Calculated properties

We ran DFT-r2SCAN on β-NaFeO2-type zinc germanium nitride and found that its theoretical energy band gap is 2.27 eV. When ZnGeN2 (Pna21) is measured, the band gap is 3.2 eV. We ran HSE06+D3 on C8H10N14O4 (space group #2) (+2% biaxial strain in the (001) plane, other dimensions held) and found that its theoretical direct gap E_g,dir is 3.505 eV. When SnZr3Se6Te2 (space group #156) (at 4.5 GPa) is calculated with rev-vdW-DF2, the average volume per atom is 24.2 A^3/atom. We ran DD-r2SCANH on LiTlTiF6 (space group P312) (-1.5% biaxial strain in the (0001) plane) and found that its theoretical energy band gap is 7.37 eV. We ran DFT-HSE06 on LiIn2GaI4 (space group #10) and found that its theoretical energy band gap is 1.24 eV. When Zr2AuAl (space group #139) is calculated with DFT-PBEsol, the formation energy from the elements is -0.52 eV per atom. When TiNiGe (space group #189) (at 20 GPa) is calculated with N12, the DOS within ~0.2 eV of E_F is 0.598 states/eV per atom. When wurtzite-stannite copper zinc silicon selenide (at 1 GPa) is calculated with DFT-r2SCAN, the median energy of optical transitions is 5.152 eV. We ran MACE-MPA-0 (machine-learned potential) on CuAg2In2 (space group P-3m1) and found that its formation energy from the elements is 0.05 eV per atom. When Cr2OSBr2 (space group Pmmn) (at 1.5 GPa) is calculated with PBEsol+DMFT, the max. long-lived d moment (PM state) is 3.079 μ_B and the largest instantaneous d-shell moment m_inst is 3.256 μ_B. We ran MACE-MPA-0 (machine-learned potential) on CdCu4S5 (space group #82) and found that its bulk modulus K is 70 GPa. When Au2GaPb2 (space group #36) is calculated with HSEsol, the DOS within ~0.2 eV of E_F is 0.239 states/eV per atom.